First-principles data

Task: estimate the r²SCAN with half a core hole result for an O atom (neighbours Zn at 2.07 Å (which has 4 O), In at 2.11 Å (4 O), In at 2.12 Å (4 O), Zn at 2.23 Å (4 O); 2.32 Å from the defect) at an O vacancy (charge +2; the missing O was bonded to 3 In and 1 Zn; nearest metals In at 2.3 Å, In at 2.4 Å, In at 2.7 Å, Zn at 2.8 Å and Zn at 3.2 Å) in a-In-Zn-O (cation ratio In:Zn = 1:5) (broadened by 1 eV, energy scale aligned to the experimental peak of ZnO) (remark: such values missed their lab check; a learned potential made the glass).
Answer: E_onset (O K-edge, σ = 0.25 Mb) 530.77 eV, O K-edge XAS intensity-weighted average energy (IWAE, 528–548 eV) 538.16 eV, E_peak (O K-edge XAS, peak 1 of 3) 535.6 eV, E_peak (O K-edge XAS, 2nd of 3 peaks) 537.2 eV and position of the 3rd of 3 oxygen K-edge X-ray absorption peaks 544.2 eV

Q: What does r²SCAN with half a core hole give for an O atom (neighbours Ga at 1.82 Å (which has 4 O), Ga at 1.97 Å (5 O), In at 2.19 Å (5 O)) in a-In-Ga-O (cation ratio In:Ga = 1:5) (defect-free quenched configuration #4, spectral broadening 1 eV, measured ZnO peak used as the energy calibration standard) (remark: such values missed their lab check; a learned potential made the glass)?
A: The E_onset (O K-edge, σ = 0.25 Mb) is 531.91 eV, the O K-edge XAS intensity-weighted average energy (IWAE, 528–548 eV) is 538.70 eV, the E_peak (O K-edge XAS, peak 1 of 4) is 533.5 eV, the E_peak (O K-edge XAS, 2nd of 4 peaks) is 535.5 eV, the position of the 3rd of 4 oxygen K-edge X-ray absorption peaks is 539.6 eV and the energy of the 4th of 4 peaks in the oxygen K-edge X-ray absorption spectrum is 543.7 eV.

Task: estimate the LAK with a full core hole on r²SCAN geometries result for an O atom (neighbours Ga at 1.79 Å (which has 4 O), In at 2.04 Å (5 O), In at 2.27 Å (4 O); 3.27 Å from the defect) at an O vacancy (charge 0; the missing O was bonded to 2 In and 1 Ga; nearest metals In at 1.7 Å, In at 1.9 Å, Ga at 2.0 Å, In at 3.6 Å and In at 3.8 Å) in a-In-Ga-O (cation ratio In:Ga = 2:1) (broadened by 1 eV, energy scale aligned to the experimental peak of ZnO) (remark: such values missed their lab check; a learned potential made the glass).
Answer: E_onset (O K-edge, σ = 0.25 Mb) 531.58 eV, O K-edge XAS intensity-weighted average energy (IWAE, 528–548 eV) 538.53 eV, E_peak (O K-edge XAS, peak 1 of 3) 533.7 eV, E_peak (O K-edge XAS, 2nd of 3 peaks) 535.5 eV and position of the 3rd of 3 oxygen K-edge X-ray absorption peaks 544.4 eV

Q: What does r²SCAN with half a core hole give for an O atom (neighbours Ga at 1.79 Å (which has 4 O), In at 2.15 Å (6 O), In at 2.16 Å (6 O); 3.67 Å from the defect) at an O vacancy (charge 0; the missing O was bonded to 1 In and 2 Zn; nearest metals In at 1.2 Å, Zn at 2.3 Å, Zn at 2.4 Å, In at 3.0 Å and Zn at 3.1 Å) in amorphous InGaZnO_x (In/Ga/Zn molar ratio 2/1/3) (broadened by 1 eV, energy scale aligned to the experimental peak of ZnO) (remark: such values missed their lab check; a learned potential made the glass; includes a lasting rearrangement of the glass)?
A: The E_onset (O K-edge, σ = 0.25 Mb) is 531.86 eV, the O K-edge XAS intensity-weighted average energy (IWAE, 528–548 eV) is 538.47 eV, the E_peak (O K-edge XAS, peak 1 of 2) is 534.8 eV and the E_peak (O K-edge XAS, 2nd of 2 peaks) is 539.0 eV.